DFT results

- Hf2FePtSb2 (I-42d), +1.2% biaxial strain in the (001) plane: r2SCAN+rVV10 energy relative to the unstrained cell 5.065 meV/atom, mean in-plane stress, positive in tension 3.382 GPa
- Ga2TeS (R3m), -2% uniaxial strain along [1-100]: r2SCAN+D3(BJ) energy relative to the unstrained cell 2.846 meV/atom, uniaxial stress, positive in tension -1.708 GPa
- YHCl2 (P63/mmc, hexagonal), -0.5% axial strain in the [1-100] direction: PET-MAD-S 1.6+D3(BJ) (machine-learned potential) energy relative to the unstrained cell 0.177 meV/atom, uniaxial stress, positive in tension -0.591 GPa
- NiIrGe2 (P21/c), -0.75% biaxial strain in the (001) plane: PET-OMat-S (machine-learned potential) energy relative to the unstrained cell 1.113 meV/atom, mean in-plane stress, positive in tension -1.650 GPa
- Ag2AuPt (R-3m, rhombohedral), +2.4% axial strain in the [0001] direction: EAM (force field) energy relative to the unstrained cell 3.545 meV/atom, uniaxial stress, positive in tension 2.914 GPa
- Ti2WS2Se4 (P3m1, trigonal), (0001) plane strained biaxially by -3%, remaining dimensions unchanged: GFN1-xTB (tight binding) (remark: doubtful: it relaxed to a cell whose proportions differ from the given one's by over 8%) energy relative to the unstrained cell 16.66 meV/atom, mean in-plane stress, positive in tension -5.137 GPa
- ScGaAlN3 (P3m1), +5.4% shear strain between [0001] and [11-20]: PBEsol energy relative to the unstrained cell 10.36 meV/atom, shear stress 6.287 GPa
- nickel monogermanide (P213, cubic), -1% axial strain in the [111] direction: PBEsol energy relative to the unstrained cell 0.571 meV/atom, uniaxial stress, positive in tension -1.316 GPa
- SnTeS4 (P2/m, monoclinic), +4.5% shear deformation between [100] and [010]: rev-vdW-DF2 energy relative to the unstrained cell 1.578 meV/atom, shear stress 0.473 GPa
- Cr3Co (Pm-3n), +0.8% uniaxial strain along [001]: MEAM (force field) energy relative to the unstrained cell 0.880 meV/atom, uniaxial stress, positive in tension 2.848 GPa
- chalcopyrite AgInSe2 (I-42d), +2.4% uniaxial strain along [001], other dimensions held: PBEsol energy relative to the unstrained cell 2.785 meV/atom, uniaxial stress, positive in tension 1.517 GPa
- HgMgS2 (Cm, monoclinic), -2% biaxial strain parallel to (001): LDA energy relative to the unstrained cell 3.459 meV/atom, mean in-plane stress, positive in tension -1.175 GPa
- 2H-silver aluminium oxide, +4.5% shear deformation between [0001] and [11-20]: PBEsol energy relative to the unstrained cell 1.384 meV/atom, shear stress 0.916 GPa
- AlIn5P6 (Pm, monoclinic), (010) plane strained biaxially by +2.25%, remaining dimensions unchanged: MACE-MPA-0 (machine-learned potential) energy relative to the unstrained cell 13.14 meV/atom, mean in-plane stress, positive in tension 3.489 GPa
- NbTiN2 (P4/mmm, tetragonal), (001) plane strained biaxially by +1.6%, remaining dimensions unchanged: PET-MAD-S 1.6 (machine-learned potential) energy relative to the unstrained cell 10.20 meV/atom, mean in-plane stress, positive in tension 9.551 GPa
- NbYPb2O6 (C2/m, monoclinic), +0.8% biaxial strain parallel to (001): r²SCAN energy relative to the unstrained cell 1.116 meV/atom, mean in-plane stress, positive in tension 1.629 GPa
- C2H7N3O2 (P-1), +1.2% biaxial strain in the (010) plane: rVV10 energy relative to the unstrained cell 0.214 meV/atom, mean in-plane stress, positive in tension 0.298 GPa
- Rh2Pd3 (R-3m), +1.6% uniaxial strain along [1-100]: PET-OMat-S (machine-learned potential) energy relative to the unstrained cell 2.243 meV/atom, uniaxial stress, positive in tension 3.019 GPa
- ZnLiKO2 (C2/m, monoclinic), +1.2% axial strain in the [001] direction: SevenNet-l3i5 (machine-learned potential) energy relative to the unstrained cell 0.556 meV/atom, uniaxial stress, positive in tension 1.102 GPa
- Fe6PtPd (Fm-3m), +1% uniaxial strain along [001]: EAM (force field) energy relative to the unstrained cell 0.203 meV/atom, uniaxial stress, positive in tension 0.553 GPa
- B2 AlIr, -0.75% axial strain in the [001] direction: OFR2 energy relative to the unstrained cell 0.811 meV/atom, uniaxial stress, positive in tension -2.272 GPa
- In4GaN5 (I4/m), -1.6% uniaxial strain along [100]: r²SCAN energy relative to the unstrained cell 2.484 meV/atom, uniaxial stress, positive in tension -4.044 GPa
- Sn3TiS7Se (R3m, rhombohedral), ε = +2% along [0001], all other strain components zero: PET-MAD-S 1.6 (machine-learned potential) energy relative to the unstrained cell 2.726 meV/atom, uniaxial stress, positive in tension 1.864 GPa
- C7H9NO2Se (P1, triclinic), -1.2% axial strain in the [001] direction: rVV10 energy relative to the unstrained cell 0.183 meV/atom, uniaxial stress, positive in tension -0.543 GPa